## W2Mo2Te3S3Se2 (Pm)
r²SCAN+rVV10 results
volume per atom: 22 A^3/atom

## Zr₈CuAgGa₂ (#89)
r²SCAN results
volume per atom: 20 A^3/atom

## Te₂Se (#160), at 0.5 GPa
r²SCAN+D3(BJ) results
volume per atom: 30 A^3/atom

## InGa₄AlSb₆ (#156), -1.5% uniaxial strain along [11-20]
SOGGA results
volume per atom: 29 A^3/atom

## NaTe (#2)
r²SCAN results
volume per atom: 35 A^3/atom

## PtCu2Al (F-43m)
HSE results
volume per atom: 13 A^3/atom

## lithium niobate-type ZnGeO₃
PET-OMAD-S (machine-learned potential) results
volume per atom: 10 A^3/atom

## Sr4BeCdP2As2 (Pm)
HSE results
volume per atom: 28 A^3/atom